[r2SCAN] orthorhombic ZnGeAsP in I212121, No. 24: electronic permittivity by r2SCAN = 11.81
[r2SCAN] spinel ZnAl2S4: electronic permittivity by r2SCAN = 5.80
[r2SCAN] orthorhombic Mg2HgS3 in Fdd2, No. 43: electronic permittivity by r2SCAN = 4.86
[r2SCAN] rhombohedral Ba2Hf7O16 in R-3, No. 148: electronic permittivity by r2SCAN = 4.36